Computed values

ZnZr5 in P-62m by r2SCAN meta-GGA → formation energy -0.02 eV per atom
ordered Sr1.5Ca0.5HgGe in P-4m2 by MS-B86bl → formation energy -0.58 eV per atom
CaHfF6 in Fm-3m by vdW-DF-cx → formation energy -3.97 eV per atom
ordered Zr0.25Ti0.75Ag in P4mm by PET-MAD-S 1.6 (machine-learned potential) → formation energy -0.05 eV per atom
RbZnSb in P-6m2 by r2SCAN meta-GGA → formation energy -0.50 eV per atom
Pd3Ni3Ti2 in C222 by DFT-LDA → formation energy -0.52 eV per atom
Ga2Al3As5 in Cm by DFT-LDA → formation energy -0.41 eV per atom
Rb2AcYTeS3 in Pm by PET-MAD-S 1.6 (machine-learned potential) → formation energy -2.03 eV per atom
Ga3BiSe4Te2 in Cm by r2SCAN meta-GGA (remark: doubtful: it includes the strain energy of another functional's geometry) → formation energy -0.43 eV per atom
InYSe3 in R3m by HSE06+D3(BJ) (remark: doubtful: it includes the strain energy of another functional's geometry) → formation energy -1.39 eV per atom
ordered Ta2.5Nb0.5Si in P-4m2 by DFT (PBEsol) → formation energy -0.33 eV per atom
Mg2ZrS3O in Cm by TM → formation energy -1.80 eV per atom
Zr4Se3S5 in Cm by optB88-vdW (remark: doubtful: it includes the strain energy of another functional's geometry) → formation energy -1.63 eV per atom
PdMgF6 in Fm-3m by r2SCAN meta-GGA → formation energy -2.32 eV per atom
Ti4CP2N in P-3m1 by DFT-LDA (remark: doubtful: it includes the strain energy of another functional's geometry) → formation energy -1.42 eV per atom
LiGeAs in R-3m by LAK (remark: doubtful: it includes the strain energy of another functional's geometry) → formation energy -0.19 eV per atom
NbSi4GeC4 in Cm by DFT (PBEsol) → formation energy 0.12 eV per atom
TaRbSI4 in C2 by r2SCAN+D3(BJ) → formation energy -1.21 eV per atom
W2CrMo3 in Amm2 by PET-OMat-S (machine-learned potential) → formation energy 0.04 eV per atom
AgCu3InMg in R3m by WC (remark: doubtful: it includes the strain energy of another functional's geometry) → formation energy -0.07 eV per atom
CoAu7 in Fm-3m by r2SCAN meta-GGA (remark: not the ground state) → formation energy 0.07 eV per atom
AlPO4 in P21 by HSE06 hybrid DFT → formation energy -2.78 eV per atom [lab value: AlPO4 (phase not stated): formation enthalpy -1733.8 kJ/mol (single crystal, 298 K)]
ordered In0.8Ga0.2Sb in Imm2 by r2SCAN meta-GGA → formation energy -0.23 eV per atom
GaCdCsCl6 in P312 by MACE-MPA-0+D3(BJ) (machine-learned potential) → formation energy -1.53 eV per atom